Computed values

hafnium silicate (I4_1md), lattice fixed to that of GeSiO4 by TPSS -> calculated electronic band gap 3.84 eV; vs observed: unstrained HfSiO4 (amorphous): band gap = 6.0 eV
Zn2Li (P6_3/mmc), lattice fixed to that of MgZn2 by PBEsol -> calculated electronic band gap 0.00 eV